r²SCAN+rVV10 run on GaN(101̄0) surface without adsorbates, reaction NH3(g) → NH2* + H* (dissociative adsorption; NH2 goes to the B atom and H to the N atom) at two bonded surface atoms (bare B and bare N), lateral cell area of 1.32 nm² finished: R(N-B) in the transition-state geometry, new bond = 1.61 angstrom, R(H-N) in the transition-state geometry, new bond = 1.39 angstrom, transition-state interatomic distance of the N–H bond broken in the reaction = 1.25 angstrom, lower limit of the transition-state imaginary frequency = 1456 cm^-1